First-principles data

1. LaAl₂Si₂ (0001) surface [P3̄m1]: r²SCAN work function 4.31 eV
2. OsRhPt₇Au [Pm]: r²SCAN largest local moment 0.81 Bohr magnetons, Js 0.23 T, magnitude of the spin polarization at the Fermi level 3 %, energy advantage of parallel spin alignment over the best alternative arrangement 9 meV per magnetic atom